Calculated properties

r²SCAN+rVV10 gives antipolar orthorhombic (Pbca) Hf0.25Zr0.75O2 (stress-free, one quasi-random Zr24Hf8O64 cell) a calculated energy band gap of 4.42 eV.

r²SCAN+rVV10 predicts that wurtzite AlN with Zn on 8.33% of the cation sites and Ti on 8.33% of the cation sites ((0001) film at +2% biaxial strain, one quasi-random Al40Zn4Ti4N48 cell) (remark: the same calculation in HSE06 missed its lab check) has a calculated energy band gap (counting any defect levels) of 1.94 eV.

DD-PBE0 on r²SCAN+rVV10 geometries predicts that r-TiO$_{2}$ (rutile phase) ((110) film strained 50% of the way to the lattice of IrO2, space group Cmm2) (remark: not checked against measurements) has a calculated energy band gap of 3.10 eV.

HSE06 on r²SCAN+rVV10 geometries predicts that Ruddlesden-Popper Sr3Ti2O7 with 4 Ca for Sr in 2 formula units (lowest arrangement found, stress-free, space group Cmc21) (remark: not checked against measurements) has a calculated energy band gap of 3.70 eV.